DFT results

Crystal & Symmetry & Case & Functional & Result \\
\hline
Zn$_8$Mn & I4/mmm, no. 139 & - & DFT (r2SCAN) & shear modulus 32 GPa; Young's modulus 87 GPa \\
arsenic monosulfide & Pbcn, no. 60 & phosphorus interstitial defect & the study of a defect (r2SCAN+rVV10, against HSE06's band edges) & defect's formation energy in mid-gap, under the growth that favours it 1.81 eV; interstitial's formation energy in mid-gap, from its element 1.58 eV \\
Hf$_7$Ca$_2$O$_{16}$ & R$\bar{3}$, no. 148 & - & DFT (r2SCAN) & energy of formation -3.74 eV/atom \\
Dy$_3$Se$_4$ (321) & I$\bar{4}$3d, no. 220 & - & r2SCAN+rVV10 & surface energy 0.79 J/m2 \\
Ag$_2$Y (110) & I4/mmm, no. 139 & - & DFT (r2SCAN) & work function 3.65 eV \\
V$_5$Se$_8$ & C2/m, no. 12 & - & r2SCAN+rVV10 & net moment 0.69 μB/atom \\
MoScO$_2$ & P2$_1$/m, no. 11 & no spin & DFT (r2SCAN) & volume 13.4 Å³/atom \\
HfZr2Ge2 & P4/mbm & - & r2SCAN+rVV10 & density 8.81 g/cm³; energy above competing phases -6 meV/atom; cohesive energy 6.24 eV/atom; states at Fermi level 0.72 per eV per atom \\